Q: What does DFT (LDA) give for Ni3Ag3Sn2 in Pmm2 (remark: doubtful: it includes the strain energy of another functional's geometry)?
A: The E<sub>form</sub> is 0.01 eV/atom.

Task: estimate the DFT (LDA) result for GaAlP2 in R3m (remark: doubtful: it includes the strain energy of another functional's geometry).
Answer: E<sub>form</sub> -0.51 eV/atom

Q: What does PET-OMat-S+D3(BJ) (machine-learned potential) give for monoclinic Al<sub>3</sub>Se<sub>2</sub>S in Cm?
A: The E<sub>form</sub> is -0.73 eV/atom.

Q: What does DFT-PBE give for tetragonal Ga<sub>8</sub>Zr in I4/mmm?
A: The E<sub>form</sub> is -0.09 eV/atom.